Computed values

Formula, Symmetry, Case, observed, Method, Computed Eg [eV]
UNi2Ge2, I4/mmm, "+3% biaxial strain in the (100) plane, other dimensions held", "unstrained UNi2Ge2 (ThCr2Si2 type, I4/mmm): band gap = 0 eV (a metal, no gap)", HSE06, 0.00
SrZrO₃ (strontium zirconate), Cmcm, shear strain of +5.4% between the [100] and [001] directions, -, r2SCAN, 3.99
GaAs5Se6Te3, P3m1, -, -, r2SCAN+D3(BJ), 0.20
Ga₂RhO₆, Pnnm, -, -, HSE06, 0.00
In₂Ag₂STe₃, C2, under an applied pressure of 3 GPa, -, PBEsol, 0.41
PbBr₂ (lead bromide), Pnma, using the PbCl₂ cell parameters, -, DD-RSH-CAM, 4.15
Ni2Se3, R-3, -, -, optB86b-vdW, 0.00
Sn2Ta2S5Se3, P3m1, at 3 GPa, -, r2SCAN+D3(BJ), 0.00